Calculated properties

Formula, Case, Functional, Remark, Ferroelectric switching barrier [meV per formula unit]
"titanium-doped Hf0.5Zr0.5O2 in the polar Pca2_1 phase, Ti on 6.25% of cation sites", "(001) layer, 0% biaxial strain, one quasi-random Hf15Zr15Ti2O64 structure, lowest polarization-inversion path found with no constraint on the path, 32 formula units", r²SCAN+rVV10, not checked against measurements, 33.5
wurtzite-type AlN with gallium substituted on 50% of the cation sites, "zero stress, single Al24Ga24N48 SQS, lowest-energy unconstrained switching path found, 48 f.u. reversed", LDA, not checked against measurements, 108.4